Calculated properties

According to r²SCAN+rVV10, TiMoN2 [P-3m1] (on the lattice of HfMoN2) has a mean Fermi velocity ⟨vF⟩ of 3.623 10⁵ m/s. At the r2SCAN level, CuAl3 [P4/mmm] (remark: doubtful) shows a mean Fermi velocity ⟨vF⟩ of 11.50 10⁵ m/s. At the optB88-vdW level, In2NSb [P3m1] (remark: doubtful) shows a mean Fermi velocity ⟨vF⟩ of 3.485 10⁵ m/s. According to optB88-vdW, hcp Sn [P63/mmc] (remark: doubtful) has a mean Fermi velocity ⟨vF⟩ of 11.59 10⁵ m/s. At the PBEsol level, LiNi [#221] shows a mean Fermi velocity ⟨vF⟩ of 3.647 10⁵ m/s. According to PBE, barium monosilicide (BaSi) [#63] (at 0.5 gigapascals) (remark: doubtful) has a mean Fermi velocity ⟨vF⟩ of 3.053 10⁵ m/s. At the WC level, AgNiPCl [#160] shows a mean Fermi velocity ⟨vF⟩ of 2.343 10⁵ m/s. According to LDA, Cd₂Bi [#191] has a mean Fermi velocity ⟨vF⟩ of 8.463 10⁵ m/s. According to PBE, sulphur (S) [#221] (remark: doubtful) has a mean Fermi velocity ⟨vF⟩ of 15.11 10⁵ m/s. At the PW91 level, HfN [P63/mmc] (+2.4% uniaxial strain along [0001]) (remark: doubtful) shows a mean Fermi velocity ⟨vF⟩ of 5.068 10⁵ m/s. At the rSCAN level, L12 ScIn₃ (remark: doubtful) shows a mean Fermi velocity ⟨vF⟩ of 6.024 10⁵ m/s. According to r2SCAN, TiWN2 [P4/mmm] (remark: doubtful) has a mean Fermi velocity ⟨vF⟩ of 6.539 10⁵ m/s. According to PBE, TiNbN₂ [#123] (remark: doubtful) has a mean Fermi velocity ⟨vF⟩ of 7.204 10⁵ m/s. According to LDA (VWN), CuSb₂Au [#65] (remark: doubtful) has a mean Fermi velocity ⟨vF⟩ of 11.69 10⁵ m/s. According to LDA, CoNiPCl [#156] has a mean Fermi velocity ⟨vF⟩ of 2.348 10⁵ m/s and a maximum atom-resolved spin moment of 1.768 Bohr magnetons. At the PBEsol level, AgAuSn [I4mm] (remark: doubtful) shows a mean Fermi velocity ⟨vF⟩ of 10.77 10⁵ m/s.